formation of Ta(HI)NI2* from Ta(NH)I3* on the N-terminated (10-11) facet of ε-phase TaN; RPBE//rev-vdW-DF2 (remark: this method puts whole depositions too far uphill; a pose with a barely broken bond is lower); reaction energy (each species adsorbed separately): 0.70 eV
monolayer GaSe-type AlSe on a polar monolayer of α-In2Se3-type Ga2Se3, 1×1 on 1×1 cells, the polar layer strained to fit, the polar layer's dipole towards GaSe-type AlSe, which lies on its fourfold side; HSE06 on r²SCAN+rVV10 geometries (remark: not checked against measurements); valence band maximum relative to the vacuum above (at 0.28 of the way from Γ to M): -5.182 eV; share of the valence band maximum on layer 1 from the bottom: 100 %; share of the valence band maximum on layer 2 from the bottom: 0.00 %; conduction band minimum relative to the vacuum above (at M): -3.731 eV; share of the conduction band minimum on layer 1 from the bottom: 17 %; share of the conduction band minimum on layer 2 from the bottom: 83 %